Simulation summary

Formula; Space group; Case; Theory; Remark; Work function Φ [eV]
Nb2Ti3(001) surface; I4/mmm, tetragonal; 14.5 Å film; DFT (r2SCAN); -; 3.4
MnTa4(110) surface; I4/m, tetragonal; 5.1 Å film; DFT-PBEsol; -; 4.2
In3ScZr3; -; (0001)-oriented film, about 12 Å thick (on the ordered crystal's own axes); DFT-PBEsol; -; 4.0
Y2PTe; P63/mmc; (11-20) surface, 4.1 Å film; r²SCAN+SOC; -; 3.5
Cu3NiPt2(100) surface; C2/m, monoclinic; 15.6 Å film; DFT-PBEsol; -; 5.0
AlMoNi2(110) surface; P4/mmm, tetragonal; 5.7 Å film; DFT (LDA); -; 4.8
CaPtSi(010) surface; P2_1/c, monoclinic; 11.5 Å film; DFT-PBEsol; -; 3.6
Ir5Rh4(001) surface; Immm, orthorhombic; 22.8 Å film; DFT (r2SCAN); -; 5.5
GaY3Zn2(10-10) surface; P-3m1, trigonal; 8.6 Å film; DFT (r2SCAN); -; 3.5
Ag3Te(100) surface; I4/mmm, tetragonal; 8.5 Å film; DFT (r2SCAN); -; 4.5
Fe3Pt4Ti2(001) surface; C2/m, monoclinic; 15.3 Å film; DFT (r2SCAN); doubtful; 4.2
PtTa(110) surface; Cmcm, orthorhombic; 8.1 Å film; N12; -; 3.9
Au5Hf3(110) surface; P4/mmm, tetragonal; 12.4 Å film; hybrid DFT (HSE06); -; 4.5
In6S2Se3Te; -; chlorine at the selenium position (Cl_Se) (site 1 of 3) in a sheet, 11.1% Cl; BLYP+D3(BJ); doubtful; 3.5
GaGe2V5(101) surface; I4/mcm, tetragonal; 6.4 Å film; DFT-PBEsol; -; 4.3
Co2SnZr2; -; (100)-oriented film, about 11 Å thick (on the ordered crystal's own axes), with Fe for the outermost Co; hybrid DFT (HSE06); doubtful; 3.6
NbMoGe4; C2/m; (100) surface, 12.5 Å film; DFT (r2SCAN); -; 4.3
Co2MoSi3(11-20) surface; R3m, rhombohedral; 7.6 Å film; DFT (r2SCAN); -; 4.7
Ag6Au2Sb; -; (010)-oriented film, about 13 Å thick (on the ordered crystal's own axes), with Mg for the outermost Ag; DFT (r2SCAN); -; 3.4
Cr5Fe3(010) surface; Cmmm, orthorhombic; 3.9 Å film; DFT-PBEsol; doubtful: the cells may be in different spin or electronic states, so their differences needn't come from the stated change; 4.8
AlNiRh2(110) surface; Fm-3m, cubic; 6.2 Å film; DFT (LDA); -; 5.0
Cr2W(10-10) surface; P6_3/mmc, hexagonal; 12.4 Å film; MS-B86bl; -; 4.3
VMo11; -; (001) film, about 13 Å thick ({110} on the underlying cubic axes); optB88-vdW; -; 5.0
AuV5(100) surface; Cmmm, orthorhombic; 8.7 Å film; mBEEF; -; 4.8